{"compound": "half-Heusler MgNiSb", "space_group": "F-43m", "system": "Cd substituting for Mg, 1 in 8", "method": "BLYP", "density of states within about 0.4 eV of the Fermi level [states/eV per atom]": 0.490}
{"compound": "monoclinic Cl3 Rb1 Sn1(100)", "space_group": "P2₁/m", "system": "16.5 Å film", "method": "HSEsol", "calculated smallest direct gap [eV]": 4.146}
{"compound": "monoclinic C3 Ge4 Si7", "space_group": "Cm", "system": "neutral Ge-on-Si antisite (site 3 of 7), 42-atom cell", "method": "r²SCAN", "mean outward shift of the defect site's first shell of neighbours [Å]": 0.061, "largest shift of a host atom [Å]": 0.061}
{"compound": "tetragonal Mo4 W3", "space_group": "I4/mmm", "method": "BLYP", "density of states within about 0.4 eV of the Fermi level [states/eV per atom]": 0.604}
{"compound": "Ti2NbMn3", "space_group": "P4/mmm", "system": "neutral Nb vacancy, 24-atom cell", "method": "r²SCAN", "remark": "doubtful", "mean outward shift of the defect site's first shell of neighbours [Å]": -0.025, "largest shift of a host atom [Å]": 0.175}
{"compound": "InSnSb", "space_group": "R3m", "system": "Cd substituting for In (site 1 of 2), 1 in 8", "method": "PBEsol", "substitution energy [eV]": 0.07}
{"compound": "Zn2PBr", "space_group": "P-4m2", "system": "neutral P-on-Zn antisite, 32-atom cell, from the pure elements", "method": "r2SCAN+D3(BJ)-ATM", "remark": "doubtful: it includes the strain energy of another functional's geometry", "formation energy [eV]": 1.96}
{"compound": "orthorhombic In1 Mg5 Pt6", "space_group": "Immm", "method": "PBEsol", "lowest optical phonon at the zone centre (negative if imaginary) [cm⁻¹]": 77.56}
{"compound": "tetragonal Al2 As1 B1 P2(100)", "space_group": "I4̄m2", "system": "3.6 Å film", "method": "optB86b-vdW", "electron affinity [eV]": 3.56}
{"compound": "SrMg4Ga2", "space_group": "Cmmm", "system": "neutral B interstitial, 42-atom cell", "method": "AM05", "density of states within about 0.4 eV of the Fermi level [states/eV per atom]": 0.406}
{"compound": "tetragonal Ge2 Ir2 Sr1(100)", "space_group": "I4/mmm", "system": "4.2 Å film", "method": "HSE06", "remark": "doubtful: it includes the strain energy of another functional's geometry", "surface energy [J/m2]": 1.49}
{"compound": "hexagonal Ca1 Rh4 Sn2 Y1(112̄0)", "space_group": "P6̄m2", "system": "6.7 Å film", "method": "HSE12", "remark": "doubtful: it includes the strain energy of another functional's geometry", "surface energy [J/m2]": 1.35}